First-principles data

We ran r2SCAN+rVV10 on BiCuOS (bismuth copper oxysulfide) [P4/nmm] and found that its bulk modulus is 101 GPa.
When AgCdSb [F-43m] is calculated with r2SCAN+rVV10, the bulk modulus is 72 GPa.
We ran DFT (r2SCAN) on AgBiTe2 (silver bismuth telluride) [R-3m] and found that its bulk modulus is 51 GPa.
When CuGeO3 (copper germanate) [P2_1/c] is calculated with DFT (r2SCAN), the bulk modulus is 181 GPa. Measurements on CuGeO3 (Pmma) find a bulk modulus of 40 GPa.
When ScAlB3 [Cmcm] is calculated with DFT (r2SCAN), the bulk modulus is 189 GPa.
We ran DFT (r2SCAN) on Cu2CdGeSeS3 [Cm] and found that its bulk modulus is 74 GPa.
When Hg7Cd8WSe8S8 [P1] is calculated with r2SCAN+rVV10, the bulk modulus is 54 GPa.
We ran DFT (r2SCAN) on BaY4O6 [Cmcm] and found that its bulk modulus is 131 GPa.
When NbZn2Ga [P4/mmm] is calculated with r2SCAN+rVV10, the bulk modulus is 145 GPa.
When BiSnSe2I [Pnma] is calculated with r2SCAN+rVV10, the bulk modulus is 24 GPa.
When Nb4CoSi [P4/mcc] is calculated with DFT-PBEsol, the bulk modulus is 205 GPa.
We ran DFT (r2SCAN) on BaAl(BO3)F2 (BABF) [P-62c] and found that its bulk modulus is 79 GPa.